Simulation summary

Formula  Space group  Functional  Maximum n-type power factor at 600 K (τ = 10 fs) [μW/(cm K²)]  Maximum n-type power factor along the best axis at 600 K (τ = 10 fs) [μW/(cm K²)]  Power factor S²σ at optimal hole doping at 600 K for a relaxation time of 10 fs [μW/(cm K²)]  Maximum p-type power factor along the best axis at 600 K (τ = 10 fs) [μW/(cm K²)]  Seebeck coefficient α (no doping, 600 K) [uV/K]  Conductivity effective mass at an electron concentration of 10²⁰ cm⁻³ and 600 K [mₑ]
hexagonal WSi$_2$  P6$_2$22, hexagonal  Boltzmann transport at a constant relaxation time (r2SCAN's bands fitted to HSE06's, with spin-orbit coupling)  19.9  30.0  28.7  33.6  -117  0.34